[r2SCAN] tetragonal WMoGa in I4mm (remark: doubtful): basal-plane resistivity due to electron-phonon scattering at 300 K = 78.72 μΩ·cm, ρph(300 K) along c = 47.79 μΩ·cm, electron-phonon coupling constant λ = 1.924, 300 K electron mean free path = 2.006 nm
[evGW0@r2SCAN] rhombohedral ZnAlSbTe in R3m: theoretical Eg = 2.4 eV
[MACE-MPA-0 (machine-learned potential)] orthorhombic SrCd2O3 in Immm: Hill-averaged shear modulus GH = 35.39 GPa, Young's modulus E in the Hill approximation = 93.57 GPa, Poisson's ratio (Hill) = 0.322, longitudinal wave velocity of the polycrystalline aggregate = 4.572 km s⁻¹, shear sound speed (polycrystalline) = 2.343 km s⁻¹, Debye temperature from elastic constants = 313.6 K
[GFN1-xTB (tight binding)] Al4P3Sb in Amm2: cell volume per atom = 22 Å3/atom
[HSE06] Hf4RhZn in P4/mmm, +3% biaxial strain in the (001) plane, other dimensions held: softest optical mode frequency at q = 0 (negative if unstable) = 52.89 cm^-1
[TM] hexagonal Sr2Ag2PAs in P-6m2, at 4 GPa: cell volume per atom = 22 Å3/atom
[LDA+SOC] L12 MnPt3 in Pm-3m: total magnetic moment per atom = 1.0 Bohr magnetons per atom; vs expt.: saturation moment per atom 1.01 μB (Cu3Au type, 0 K, ordered state)
[PET-OMAD-S (machine-learned potential)] orthorhombic NbPt2 in Immm (remark: without LO-TO splitting): highest optical phonon frequency at Γ = 198 cm^-1
[r2SCAN+SOC] trigonal Ta2WSiC4 in P3m1, +1.6% biaxial strain in the (0001) plane: cell volume per atom = 13 Å3/atom
[HSE06] tetragonal KCuH2 in I-42d: ΔEf = -0.1 eV per atom
[PBEsol] rhombohedral VPbO2 in R-3m, +1% uniaxial strain along [1-100]: total magnetic moment per atom = 0.4 Bohr magnetons per atom
[vdW-DF-cx] triclinic HgGa2SeTe3 in P1: average electron effective mass = 0.08 m₀